DFT results

Formula  System  Method  Remark  Result
Al(CH3)(ads) on RhAl(110), mixed Al–Rh termination  slab area 1.01 × 10⁻¹⁴ cm² per cell  RPBE//rev-vdW-DF2  not checked against measurements  E_form per adsorbate (mean, 8.9 nm⁻², reference states Al(s), CH4(g), H2(g)) 0.16 eV
OH overlayer on C54 TiSi2(131) (mixed Si/Ti termination, a < b < c)  slab area 1.11 × 10⁻¹⁴ cm² per cell  rev-vdW-DF2  not checked against measurements; the surface itself rearranges; at best metastable in rev-vdW-DF2  mean energy of formation per adsorbate from H2O(g) and H2(g) at 13.6 per nm² -0.96 eV; mean energy of formation per adsorbate from H2O(g) and H2(g) at 14.5 per nm² -0.92 eV; mean energy of formation per adsorbate from H2O(g) and H2(g) at 15.4 per nm² -0.82 eV
OH-covered Si-terminated (10-11) surface of hexagonal MoSi2  slab area 1.07 × 10⁻¹⁴ cm² per cell  optB88-vdW//rev-vdW-DF2  not checked against measurements; lies above a mixture of thinner and denser layers in rev-vdW-DF2  mean energy of formation per adsorbate from H2O(g) and H2(g) at 5.6 per nm² -1.11 eV
SiF adsorbed on Mo(111)  slab area 1.2 × 10⁻¹⁴ cm² per cell  r2SCAN+rVV10//rev-vdW-DF2  lies above a mixture of thinner and denser layers in rev-vdW-DF2  ΔEf per adsorbate at θ = 6.7 nm⁻² (ref. HF(g), SiH4(g), H2(g)) -3.00 eV
adsorbed layer of C atoms on Ni(111)  slab area 0.85 × 10⁻¹⁴ cm² per cell  optB88-vdW//rev-vdW-DF2  not checked against measurements; the surface itself rearranges; may be far too high, as forms that rebuild the surface were set aside; the thin slab's top layer has slid  mean energy of formation per adsorbate from CH4(g) and H2(g) at 13.0 per nm² 1.86 eV
CH3C(ads) on IrAl(110), mixed Al–Ir termination  slab area 1.02 × 10⁻¹⁴ cm² per cell  r2SCAN+rVV10//rev-vdW-DF2  not checked against measurements  mean energy of formation per adsorbate from CH4(g) and H2(g) at 9.8 per nm² 2.69 eV
atomic H adlayer on Si-terminated Mo5Si3(110)  slab area 1.01 × 10⁻¹⁴ cm² per cell  optB88-vdW//rev-vdW-DF2  not checked against measurements  average formation energy per adsorbed species at 13.9 per square nanometre, relative to H2 in the gas phase -0.16 eV; average formation energy per adsorbed species at 15.9 per square nanometre, relative to H2 in the gas phase -0.12 eV; average formation energy per adsorbed species at 19.9 per square nanometre, relative to H2 in the gas phase -0.05 eV; average formation energy per adsorbed species at 23.9 per square nanometre, relative to H2 in the gas phase 0.04 eV
atomic N adlayer on Si-terminated CoSi2(111)  slab area 1.12 × 10⁻¹⁴ cm² per cell  r2SCAN+rVV10//rev-vdW-DF2  not checked against measurements; may be too high, as it was run without spin  average formation energy per adsorbed species at 0.9 per square nanometre, relative to N2 in the gas phase 0.27 eV
an adlayer of RuCp on Ru(10-15)  1.35 nm² cell  r2SCAN+rVV10//rev-vdW-DF2  not checked against measurements; at best metastable in rev-vdW-DF2  E_form per adsorbate (mean, 3.7 nm⁻², reference states Ru(s), CH4(g), H2(g)) 5.22 eV
an adlayer of TiCp on Si-terminated TiSi(210) (axes b < c < a)  1.95 nm² cell  rev-vdW-DF2  not checked against measurements  E_form per adsorbate (mean, 0.5 nm⁻², reference states Ti(s), CH4(g), H2(g)) 4.21 eV; E_form per adsorbate (mean, 1.0 nm⁻², reference states Ti(s), CH4(g), H2(g)) 4.14 eV; E_form per adsorbate (mean, 1.5 nm⁻², reference states Ti(s), CH4(g), H2(g)) 4.16 eV; E_form per adsorbate (mean, 2.1 nm⁻², reference states Ti(s), CH4(g), H2(g)) 4.16 eV; E_form per adsorbate (mean, 2.6 nm⁻², reference states Ti(s), CH4(g), H2(g)) 4.16 eV; E_form per adsorbate (mean, 3.1 nm⁻², reference states Ti(s), CH4(g), H2(g)) 4.16 eV
an adlayer of Cp on Si-terminated NiSi2(111)  1.54 nm² cell  optB88-vdW//rev-vdW-DF2  not checked against measurements; at best metastable in rev-vdW-DF2; a forced packing, past saturation  mean energy of formation per adsorbate from CH4(g) and H2(g) at 6.5 per nm² 6.47 eV
CN adsorbed on PtSi(011) with Si termination (axes b < a < c)  slab area 1.58 × 10⁻¹⁴ cm² per cell  rev-vdW-DF2  not checked against measurements; the surface itself rearranges; lies above a mixture of thinner and denser layers in rev-vdW-DF2  ΔEf per adsorbate at θ = 7.6 nm⁻² (ref. CH4(g), NH3(g), H2(g)) 2.76 eV